Simulation summary

In the lab, CdSe (hexagonal, P63mc) shows a band gap of 1.7 eV. cadmium selenide in P3221 was studied in GW (G0W0 from PBE), where its calculated direct band gap equals 1.134 eV.

Sc2InAlN4 in C2/m (+6.75% shear strain between [010] and [100]) was studied in PBE, where its strain energy per atom equals 12.92 meV atom⁻¹ and its stress in shear equals 5.566 GPa.

ferruccite (sodium fluoborate) in Cmcm (+3.6% shear strain between [010] and [001]) was studied in PBEsol (remark: doubtful), where its orientationally averaged effective hole mass (harmonic average) equals 6.915 m₀.

CoAg3 in R-3m was studied in MACE-MPA-0 (machine-learned potential), where its lowest zone-center optical phonon frequency (negative if imaginary) equals 46.88 cm^-1.